Computed values

B3LYP-D4/C-PCM with 12 explicit outer waters predicts that aqueous [Pt(C2H4NO2)(OH)3(H2O)] (octahedral, singlet, ligand bound by 1 amine N and 1 carboxyl O; ligand, in any protonation state: glycinate) has an average Pt–O bond distance for coordinated carboxy groups of 2.023 angstrom, an average bond distance between Pt and the amine N of the ligand of 2.057 angstrom, an average Pt–O distance to the hydroxo ligands of 2.003 angstrom, an average platinum–water bond length of 2.066 angstrom, a no. of H-bonds donated to outer H₂O of 6 and a number of H-bonds accepted from outer-shell waters of 7.